Computed values

Calculations on Ta2RuAl3 in P63/mmc with DFT (PBEsol) yield a lowest Γ-point phonon frequency excluding acoustic modes (imaginary reported as negative) of 87.20 cm^-1.
With r2SCAN meta-GGA, we obtain for the (112̄0) facet of NiCuSb₂ in P3̄m1, #164 (4.0 Å film) a density of states N(E) averaged over approximately EF ± 0.2 eV of 0.503 states/eV per atom.
With r2SCAN meta-GGA, we obtain for L21 TiPd₂Al a density of states N(E) averaged over approximately EF ± 0.4 eV of 0.706 states/eV per atom.
With r2SCAN meta-GGA, we obtain for CuInSiSe4 in C2 a V/N of 25 Å^3/atom.
Calculations on an Al_As⁰ center (site 2 of 4) in Al₇P₃As₄ in R3m, #160 (56-atom cell, from the pure elements) with r2SCAN meta-GGA (remark: doubtful) yield an E_f of 3.9 eV.
Calculations on a v_Zn⁰ center in ScZnCrO₄ in Imma, #74 (28-atom cell) with DSH yield a calculated maximum gap around the Fermi energy of 2.006 eV, a total spin moment per cell of 0.000 μ_B and a largest atomic spin magnetic moment of 2.591 μ_B.
With HSE06 hybrid DFT, we obtain for HfTa₅W₆ in C2/m, #12 a density of states N(E) averaged over approximately EF ± 0.4 eV of 0.743 states/eV per atom.
Calculations on a (11-20) film of RuCu (about 8 Å thick, with Ir for the outermost Ru) with BEEF-vdW yield a density of states N(E) averaged over approximately EF ± 0.2 eV of 1.244 states/eV per atom.
With DFT (PBEsol), we obtain for Cd₄ZnSTeSe₃ in C2, #5 a hole conductivity effective mass (directional harmonic mean) of 0.167 m0 and an enthalpy of mixing ΔH_mix from the Imm2 end members Cd₄ZnSTe₄ and Cd₄ZnSSe₄ of 4.927 meV/atom.
With PET-MAD-S 1.6 (machine-learned potential), we obtain for an Al_Zn center (site 3 of 3) in Mg₃Cd₂Zn₃O₈ in Pm, #6 (1 in 6) a substitutional energy of -3.5 eV.
Calculations on K substituting for Ba in BaCuGe3 in I4mm (1 in 5) with PBEsol+D3(BJ) yield a density of states N(E) averaged over approximately EF ± 0.4 eV of 0.280 states/eV per atom.
Calculations on Sr₆Au₉Ag₃Al₁₀Cd₂ in P2, #3 (far pair) with r2SCAN meta-GGA (remark: doubtful: the reference from which the result counts may be unsound) yield a pair association energy (negative favors association) of 0.083 eV.